Q: What does r2SCAN meta-GGA give for ZrNbO₄ (space group I4₁md)?
A: The wavelength of the reflectance dip is 710 nm and the dip reflectivity R_dip is 6 %.

Q: What does r2SCAN+rVV10 give for La₅PtSb₂ (space group Pbam)?
A: The wavelength of the reflectance dip is 430 nm and the dip reflectivity R_dip is 36 %.

Task: estimate the r2SCAN meta-GGA result for PrCdGa (space group P6̄2m).
Answer: wavelength of the reflectance dip 720 nm and dip reflectivity R_dip 54 %

Task: estimate the r2SCAN meta-GGA result for Sr₂AgAl₄Si₃ (space group P4̄m2).
Answer: wavelength of the reflectance dip 600 nm and dip reflectivity R_dip 53 %

Q: What does r2SCAN meta-GGA give for Sr₅Au₄Sn (space group P4/mmm)?
A: The wavelength of the reflectance dip is 450 nm and the dip reflectivity R_dip is 24 %.

Task: estimate the r2SCAN meta-GGA result for CaZn2 (space group Imma).
Answer: wavelength of the reflectance dip 720 nm and dip reflectivity R_dip 63 %

Q: What does r2SCAN meta-GGA give for NiRhP (space group P4/nmm)?
A: The wavelength of the reflectance dip is 440 nm and the dip reflectivity R_dip is 45 %.

Q: What does r2SCAN meta-GGA give for Mg₄NbPd₅ (space group P4/mmm)?
A: The wavelength of the reflectance dip is 700 nm and the dip reflectivity R_dip is 64 %.

Task: estimate the r2SCAN meta-GGA result for LiCu₂Ge (space group Fm3̄m).
Answer: wavelength of the reflectance dip 570 nm and dip reflectivity R_dip 7 %

Task: estimate the r2SCAN meta-GGA result for Zr₂AuSb₃ (space group P4̄m2).
Answer: wavelength of the reflectance dip 570 nm and dip reflectivity R_dip 42 %

Task: estimate the r2SCAN meta-GGA result for CsCl-type ScCo.
Answer: wavelength of the reflectance dip 600 nm and dip reflectivity R_dip 46 %

Q: What does r2SCAN meta-GGA give for EuMn4Al8 (space group I4/mmm)?
A: The wavelength of the reflectance dip is 510 nm and the dip reflectivity R_dip is 47 %.

Q: What does r2SCAN meta-GGA give for BaCu4SbAs2 (space group P4/mmm)?
A: The wavelength of the reflectance dip is 470 nm and the dip reflectivity R_dip is 25 %.

Q: What does r2SCAN meta-GGA give for Sr₂Ag₃Ga₅ (space group P4̄m2)?
A: The wavelength of the reflectance dip is 480 nm and the dip reflectivity R_dip is 56 %.

Q: What does r2SCAN meta-GGA give for Ba₂In₆Ge₃ (space group P6̄2m)?
A: The wavelength of the reflectance dip is 560 nm and the dip reflectivity R_dip is 59 %.

Q: What does r2SCAN meta-GGA give for Y₂RhPt₃Ge₄ (space group P4̄m2)?
A: The wavelength of the reflectance dip is 470 nm and the dip reflectivity R_dip is 40 %.

Q: What does r2SCAN meta-GGA give for ScMg₂ (space group I4/mmm)?
A: The wavelength of the reflectance dip is 520 nm and the dip reflectivity R_dip is 50 %.

Task: estimate the r2SCAN meta-GGA result for Ca₂ZnGa (space group Amm2).
Answer: wavelength of the reflectance dip 530 nm and dip reflectivity R_dip 51 %

Q: What does r2SCAN meta-GGA give for CuCoS₄ (space group P2/m)?
A: The wavelength of the reflectance dip is 670 nm and the dip reflectivity R_dip is 21 %.

Task: estimate the r2SCAN+U result for SrBiMn₂O₆ (space group I4mm).
Answer: wavelength of the reflectance dip 520 nm and dip reflectivity R_dip 9 %

Task: estimate the r2SCAN meta-GGA result for Ce3B2N4 (space group Immm).
Answer: wavelength of the reflectance dip 660 nm and dip reflectivity R_dip 32 %

Q: What does r2SCAN meta-GGA give for Sc₂CuZn₁₆ (space group R3m)?
A: The wavelength of the reflectance dip is 610 nm and the dip reflectivity R_dip is 54 %.

Task: estimate the r2SCAN meta-GGA result for Nb₂Co₂Pd (space group P4/mbm).
Answer: wavelength of the reflectance dip 560 nm and dip reflectivity R_dip 54 %

Task: estimate the r2SCAN meta-GGA result for MgHfZn₆ (space group Amm2).
Answer: wavelength of the reflectance dip 720 nm and dip reflectivity R_dip 59 %